Simulation summary

1. Zr4MoN4 in I4/m, -0.75% biaxial strain in the (001) plane: r²SCAN average volume per atom 12.6 Å^3/atom
2. intermetallic Fe₈Rh₃Pt₂Ni₃ in Amm2, orthorhombic: PBEsol volumetric mass density 11.26 g/cm3, ⟨d_NN⟩ 2.533 Å, cell parameter a 2.614 Å, lattice parameter b 5.204 Å, lattice constant c 28.66 Å, average nearest-neighbor distance at the 12-coordinate Rh site 2.591 Å
3. LiZnCdGaSe₄ in I4̄, tetragonal, biaxially strained by +1.5% in the (110) plane: PET-OMat-S (machine-learned potential) average volume per atom 25.8 Å^3/atom
4. intermetallic Ag₂Al₃ in P3̄m1, trigonal: HSE06 average volume per atom 17.9 Å^3/atom
5. Cd₃Zn₃S₂Se₄ in P3m1, trigonal: PBEsol calculated E_g (direct) 0.787 eV
6. Ba3Bi2N7 in I4/mmm, on the lattice of Ba3Bi2O7: r²SCAN ⟨d_NN⟩ 2.320 Å, first-shell ⟨d⟩ at the N site 2.184 Å
7. ordered In₀.₂₅Ga₀.₇₅Te in R3m, rhombohedral: rev-vdW-DF2 average volume per atom 32.1 Å^3/atom
8. intermetallic IrCo₆Pt in P6̄m2, hexagonal: LDA enthalpy of formation -0.02 eV atom⁻¹